Simulation summary

According to r²SCAN, Sn substituting for Ge in antifluorite Mg2Ge in Fm-3m (1 in 16) has an a-axis lattice constant of 6.380 angstrom, a doped-site bond distance d$_{avg}$, averaged over the 8 nearest neighbours of 2.847 angstrom and a volumetric strain based on volume per atom of 1.202 %.
According to PBE, a Zn dopant on an Ag site in rhombohedral Ag$_{2}$ClBr in R$\bar{3}$m, #166 (25% Zn doping, in-plane biaxial strain of -1.5%, (0001) orientation (pseudocubic {111})) has an a-axis lattice constant of 3.993 angstrom, a c of 20.10 angstrom, a doped-site bond distance d$_{avg}$, averaged over the 6 nearest neighbours of 2.819 angstrom and a volumetric strain based on volume per atom of -0.477 %.
According to PBE+D3(BJ), a Bi dopant on a Se site in orthorhombic Sb$_{2}$SSeI$_{2}$ in Pmc2$_{1}$, #26 (1-in-4 replacement) has an a-axis lattice constant of 4.098 angstrom, a b of 10.28 angstrom, a c of 8.649 angstrom, a doped-site bond distance d$_{avg}$, averaged over the 3 nearest neighbours of 3.009 angstrom and a volumetric strain based on volume per atom of 1.706 %.
At the PBEsol level, normal spinel Zn$_{2}$SnO$_{4}$ shows an a-axis lattice constant of 8.651 angstrom, a ρ$_{calc}$ of 6.433 g/cc, a mean nearest-neighbour distance of 2.018 angstrom and a mean bond length at the Sn site for 4-fold coordination of 1.985 angstrom. When it is measured, a = 8.7 Å (spinel, inverse spinel) and the density is 6.393 g/cm³ (spinel, X-ray density).